hexagonal TaNbN$_2$ [No. 174] ((0001) in-plane biaxial strain of -2.4%) was studied in DFT-PBEsol, where its computed energy band gap equals 0.00 eV.
monoclinic Mo$_3$FeN$_4$ [No. 10] was studied in MACE-MPA-0 (machine-learned potential), where its frequency of the lowest Γ-point optical mode (negative values denote imaginary frequencies) equals 54.52 1/cm.